Simulation summary

When Ca3Cd2AsP3 (Cm) is calculated with r²SCAN, the formation energy per atom is -0.92 eV atom⁻¹.
When CuIr₂Hf (P4/mmm, No. 123) is calculated with LDA, the formation energy per atom is -0.59 eV atom⁻¹.
When CuGa2PSe2 (I-4m2) is calculated with r²SCAN, the formation energy per atom is -0.55 eV atom⁻¹.
When Mo4SeTe7 (Pm) is calculated with vdW-DF-cx (remark: doubtful: it includes the strain energy of another functional's geometry), the formation energy per atom is -0.25 eV atom⁻¹.
When Cu₂La₃O₇ (I4/mmm, No. 139) is calculated with mBEEF (remark: doubtful: it includes the strain energy of another functional's geometry), the formation energy per atom is -2.58 eV atom⁻¹.
When V2Sn3Se10 (C2/m) is calculated with HSE06+D3(BJ) (remark: doubtful: it includes the strain energy of another functional's geometry), the formation energy per atom is -0.53 eV atom⁻¹.
When Mo₄W₂Nb₃ (P3̄m1, No. 164) is calculated with GGA-PBEsol, the formation energy per atom is -0.10 eV atom⁻¹.
We ran r²SCAN on InKSe₂ (I4̄2d, No. 122) and found that its formation energy per atom is -1.07 eV atom⁻¹.
When NbNi2 (P63/mmc) is calculated with GGA-PBEsol, the formation energy per atom is -0.22 eV atom⁻¹.
We ran MACE-MPA-0 (machine-learned potential) on Pt₆CrHf (P4/mmm, No. 123) and found that its formation energy per atom is -0.67 eV atom⁻¹.
We ran r2SCAN+rVV10 on NTe (Cmcm, No. 63) (remark: doubtful: two programs disagree under rev-vdW-DF2) and found that its formation energy per atom is 0.81 eV atom⁻¹.
When Hg₄ZnBeS₂Se₄ (Cm, No. 8) is calculated with PET-OMat-S (machine-learned potential), the formation energy per atom is -0.37 eV atom⁻¹.
When Sn₅CuCo₄ (P4/mmm, No. 123) is calculated with r²SCAN (remark: doubtful), the formation energy per atom is 0.29 eV atom⁻¹.
We ran MACE-MPA-0 (machine-learned potential) on Mn₂GeBr₆ (P3̄1m, No. 162) (P3̄1m ordered phase, 33% dissimilar pairs) (remark: doubtful: it includes the strain energy of another functional's geometry) and found that its formation energy per atom is -0.89 eV atom⁻¹.
We ran r²SCAN on CdZr₄C₂As (P6̄m2, No. 187) and found that its formation energy per atom is -0.91 eV atom⁻¹.
We ran LDA on RuN₃O₃Br (P6₃mc, No. 186) (remark: doubtful: it includes the strain energy of another functional's geometry) and found that its formation energy per atom is -0.37 eV atom⁻¹.
We ran LAK on BiAlTe (Pnma, No. 62) and found that its formation energy per atom is -0.25 eV atom⁻¹.
When oxide argyrodite Li₆PO₅Br is calculated with vdW-DF, the formation energy per atom is -2.28 eV atom⁻¹.
We ran TPSS on Sn₄CSi₃ (Amm2, No. 38) (remark: doubtful: it includes the strain energy of another functional's geometry) and found that its formation energy per atom is 0.38 eV atom⁻¹.
When Pd₄Hf₈As₃P (Cm, No. 8) is calculated with HSE06 (remark: doubtful: it includes the strain energy of another functional's geometry), the formation energy per atom is -0.96 eV atom⁻¹.
We ran GGA-PBEsol on FeNi6Sb (P4/mmm) and found that its formation energy per atom is -0.12 eV atom⁻¹.
When Al₇N₂P₅ (I4̄m2, No. 119) is calculated with AM05 (remark: doubtful: it includes the strain energy of another functional's geometry), the formation energy per atom is -0.56 eV atom⁻¹.
When Tl₂SrSe₂O₈ (R3̄m, No. 166) is calculated with SevenNet-0 (machine-learned potential), the formation energy per atom is -1.26 eV atom⁻¹.
We ran r2SCAN+D4 on MgCd3SeTe3 (Cm) (remark: doubtful: it includes the strain energy of another functional's geometry) and found that its formation energy per atom is -0.72 eV atom⁻¹.
We ran vdW-DF-cx on WRuO₅ (C2/c, No. 15) (remark: doubtful: it includes the strain energy of another functional's geometry) and found that its formation energy per atom is -1.57 eV atom⁻¹.
We ran vdW-DF2 on Sn₂Ge₃Se₂Te₃ (R3̄m, No. 166) (remark: doubtful: it includes the strain energy of another functional's geometry) and found that its formation energy per atom is -0.12 eV atom⁻¹.
We ran MS-B86bl on Na3Ga (P4/mmm) and found that its formation energy per atom is 0.06 eV atom⁻¹.
When InCu₂Mn₆ (Immm, No. 71) is calculated with r2SCAN+rVV10 (remark: not the ground state; doubtful: it includes the strain energy of another functional's geometry), the formation energy per atom is 0.49 eV atom⁻¹.
When C₁₁H₂₀As₂O₃ (P1, No. 1) is calculated with LDA (remark: doubtful: it includes the strain energy of another functional's geometry), the formation energy per atom is -0.28 eV atom⁻¹.
When BiTi₂FeO₆ (I4mm, No. 107) is calculated with r²SCAN, the formation energy per atom is -2.35 eV atom⁻¹.
When PbTi₄N₂ (Cmcm, No. 63) is calculated with r²SCAN, the formation energy per atom is -1.14 eV atom⁻¹.
We ran r²SCAN on CuIr₄Sr₂Sb₃ (P4̄m2, No. 115) and found that its formation energy per atom is -0.51 eV atom⁻¹.